First-principles data

formula; case; method; remark; ¹⁷O quadrupolar coupling constant C_Q [MHz]
amorphous InGaZnO4 of low density (5.24 g/cm³); "O atom (bonded to 2 Ga and 1 Zn; 3.60 Å from the defect) at interstitial H (charge -1; as H on metal; nearest metals Ga at 1.6 Å, Ga at 2.5 Å, In at 2.7 Å, Ga at 3.2 Å and Ga at 3.8 Å)"; LAK on r2SCAN geometries; "such values missed their lab check; a learned potential made the glass; usually not the lowest form at this charge"; 4.82